| Crystal | Symmetry | Functional | Density of states within about 0.2 eV of the Fermi level [states/eV per atom] | Shear modulus (Hill average) [GPa] | Young's modulus (Hill average) [GPa] | Elastic constant C11 [GPa] | Elastic constant C12 [GPa] | Elastic constant C13 [GPa] |
|---|---|---|---|---|---|---|---|---|
| SrAg$_2$Sn$_3$ | P6/mmm | HSEsol | 0.259 | 18.98 | 51.41 | 98.09 | 38.29 | 32.62 |